{"formula": "Rb4BaSrAg2 intermetallic", "sg": "R3m, no. 160", "xc": "r2SCAN+rVV10", "atomic volume [Å^3/atom]": 62.1}
{"formula": "NaLiSnTeO6", "sg": "R3", "xc": "HSE", "atomic volume [Å^3/atom]": 11.0}
{"formula": "Zr7Sn intermetallic", "sg": "P4/mmm, no. 123", "xc": "LDA", "atomic volume [Å^3/atom]": 21.4}
{"formula": "CsRbSnO3 (cesium rubidium tin oxide)", "sg": "C2/c, no. 15", "xc": "r²SCAN", "atomic volume [Å^3/atom]": 20.8}
{"formula": "Hg3(SCN)Cl2", "sg": "I4/mmm", "xc": "r²SCAN", "atomic volume [Å^3/atom]": 24.5}
{"formula": "Ac2BiPo", "sg": "P4/mmm, no. 123", "xc": "r²SCAN", "atomic volume [Å^3/atom]": 40.6}
{"formula": "KNa7Be4I16 (potassium sodium beryllium iodide)", "sg": "P-1, no. 2", "xc": "r2SCAN+rVV10", "atomic volume [Å^3/atom]": 35.6}
{"formula": "aluminium arsenite", "sg": "Pnma, no. 62", "xc": "r²SCAN", "atomic volume [Å^3/atom]": 9.9}